{"formula": "AgCu2AuSn2", "sg": "I4mm", "case": "at 3 GPa", "xc": "DFT-LDA", "density of states within about 0.2 eV of the Fermi level [states/eV per atom]": 0.304}
{"formula": "C₂Si₃", "sg": "Cm, #8", "case": "-1.2% uniaxial strain parallel to [100]", "xc": "DFT (PBEsol)", "density of states within about 0.2 eV of the Fermi level [states/eV per atom]": 0.129, "energy relative to the unstrained cell [meV/atom]": 1.522, "uniaxial stress, positive in tension [GPa]": -3.450}
{"formula": "NbW", "sg": "Cmmm, #65", "case": "-0.75% uniaxial strain parallel to [010]", "xc": "r2SCAN meta-GGA", "density of states within about 0.2 eV of the Fermi level [states/eV per atom]": 0.638, "mean Fermi velocity [10⁵ m/s]": 7.329, "energy relative to the unstrained cell [meV/atom]": 0.274, "uniaxial stress, positive in tension [GPa]": -1.008}
{"formula": "Au₃Ag₂In₂Sn₂", "sg": "Imm2, #44", "case": "(100) biaxial strain, ε∥ = -2.25%, ε⊥ = 0", "xc": "PW91", "density of states within about 0.2 eV of the Fermi level [states/eV per atom]": 0.339}
{"formula": "VSSe", "case": "sheet", "xc": "rSCAN", "density of states within about 0.2 eV of the Fermi level [states/eV per atom]": 0.355, "spin polarisation near the Fermi level [%]": 35.14, "largest spin moment on one atom [μB]": 1.068}
{"formula": "ordered Ta₀.₅Nb₀.₅S₂", "sg": "P6̄m2, #187", "case": "biaxially strained by +1.6% in the (0001) plane", "xc": "rVV10", "density of states within about 0.2 eV of the Fermi level [states/eV per atom]": 0.912, "energy relative to the unstrained cell [meV/atom]": 7.341, "mean in-plane stress, positive in tension [GPa]": 3.504}
{"formula": "vanadium(V) oxide", "sg": "I4/mmm, #139", "case": "pressurized to 10 GPa", "xc": "MS2", "density of states within about 0.2 eV of the Fermi level [states/eV per atom]": 0.228}
{"formula": "CrSe2", "sg": "P-3m1", "xc": "rVV10", "density of states within about 0.2 eV of the Fermi level [states/eV per atom]": 0.600, "mean Fermi velocity [10⁵ m/s]": 3.675, "spin polarisation near the Fermi level [%]": 66.71, "largest spin moment on one atom [μB]": 2.418}